Computed values

Formula  Symmetry  Case  Theory  Remark  Surface energy per unit area [J/m²]
Hf2NiSi2  P4/mbm  (100) surface, 9.2 Å film  GGA-PBEsol  -  2.3
Sc2Ni6B  Fm-3m  (111) surface, 13.0 Å film  GGA-PBEsol  -  1.8
Sr2CdSb2 (010)  Cmc21, orthorhombic  8.8 Å thick layer  HSE  -  0.6
terbium hexaboride (111)  Pm-3m, cubic  9.4 Å thick layer  PET-OMat-S (machine-learned potential)  -  1.4
V4MoIr5  P4/mmm  (110) surface, 3.9 Å film  HSE  doubtful: it includes the strain energy of another functional's geometry  3.1
Cd3Zn3S4Se2  C2  (100) surface, 18.1 Å film  DFT-LDA  doubtful: it includes the strain energy of another functional's geometry  0.5
Sr7Ca3 (100)  P-1, triclinic  11.1 Å thick layer  HSE  doubtful: it includes the strain energy of another functional's geometry  0.4
ZrAg5 (100)  C2/m, monoclinic  13.1 Å thick layer  optB88-vdW  doubtful: it includes the strain energy of another functional's geometry  1.3
Mg6Si2N (111)  Fm-3m, cubic  19.5 Å thick layer  r²SCAN+rVV10  doubtful: it includes the strain energy of another functional's geometry  0.9
Zr6B2CS3 (100)  C2/m, monoclinic  7.5 Å thick layer  PET-OMat-S (machine-learned potential)  -  1.1
Rh4NiZn  C2/m  (010) surface, 3.9 Å film  GGA-PBEsol  -  2.8
ScIr2Ga4 (0001)  R-3m, rhombohedral  13.8 Å thick layer  PET-MAD-S 1.6 (machine-learned potential)  -  1.5
Mg5La2Y  I4/mmm  (110) surface, 5.2 Å film  PET-MAD-S 1.6 (machine-learned potential)  -  0.8
Ag5Cu3  I4mm  (100) surface, 7.9 Å film  WC  doubtful: it includes the strain energy of another functional's geometry  1.4
Cu4ZnAl (010)  C2/m, monoclinic  3.5 Å thick layer  r²SCAN  -  1.7
RhSn  P63/mmc  (10-10) surface, 10.1 Å film  DFT-LDA  doubtful: it includes the strain energy of another functional's geometry  1.3
Ru6Pt (11-20)  R-3m, rhombohedral  6.7 Å thick layer  r²SCAN  -  2.8
Ti4Ta4W3 (110)  C2/m, monoclinic  13.4 Å thick layer  EAM (force field)  -  2.1
quaternary Heusler MnRhCoSn (110)  -  6.4 Å thick layer  HSE  doubtful: it includes the strain energy of another functional's geometry  1.6
Cu2Ge3O8 (100)  C2/m, monoclinic  14.4 Å thick layer  HSE  not the ground state  0.6
Pt3CuAl2 (110)  P4/mmm, tetragonal  4.0 Å thick layer  r²SCAN+SOC  doubtful: it includes the strain energy of another functional's geometry  1.7
Sc3RhPd2Ga3  P-62m  (10-10) surface, 6.3 Å film  GGA-PBEsol  -  1.8
CaTl3  Pm-3m  (111) surface, 22.0 Å film  rMS-RPBEl  doubtful: it includes the strain energy of another functional's geometry  0.3
MnCo8 (001)  I4/mmm, tetragonal  6.9 Å thick layer  PET-OMat-S (machine-learned potential)  -  2.5
TiSiO4  P-421m  (100) surface, 4.4 Å film  TM  doubtful: it includes the strain energy of another functional's geometry  1.0
Pd5Au4Ag2 (100)  P-1, triclinic  4.8 Å thick layer  SevenNet-l3i5 (machine-learned potential)  -  1.3
HfZr4C5 (110)  I4/mmm, tetragonal  9.3 Å thick layer  GGA-PBEsol  -  1.9
Zr2Ni2Au (100)  P4/mbm, tetragonal  10.4 Å thick layer  vdW-DF-cx  doubtful: it includes the strain energy of another functional's geometry  2.5
KAuCl2 (11-20)  P63/mmc, hexagonal  5.0 Å thick layer  PET-OMAD-S (machine-learned potential)  -  0.1
Ca2PtAu (010)  Amm2, orthorhombic  5.8 Å thick layer  HSE  doubtful: it includes the strain energy of another functional's geometry  0.9
TmPd2Sn  Fm-3m  (110) surface, 4.7 Å film  GGA-PBEsol  -  0.9
Nb2Ni (100)  I4/mcm, tetragonal  12.3 Å thick layer  r²SCAN  -  2.7